First-principles data

Task: estimate the transition-state theory on r2SCAN+rVV10 (no better than guessing on published processes) result for the initial uptake of (ethylcyclopentadienyl)(pyrrolyl)ruthenium with no inhibitor on natively oxidised tungsten (modelled by amorphous WO₃ with 4.1 OH per square nanometre) against amorphous SiO₂ with 4.1 OH per square nanometre (at 10 Pa precursor) (remark: this method missed its lab check on sticking probabilities; first steps on ideal surfaces, not a film's selectivity; one patch of a glass that a learned potential made; the limits are for a further step that takes 1 s or no time; the slab has a lower form; this approach missed its lab check on selectivity; uptake on SiO2 is rough).
Answer: lower end of the estimated range of log10 of the oxidised W versus SiO₂ uptake-rate ratio at 150 °C 0.0 and upper limit of the base-10 logarithm of the uptake rate on oxidised tungsten relative to SiO₂ at 150 °C 7.1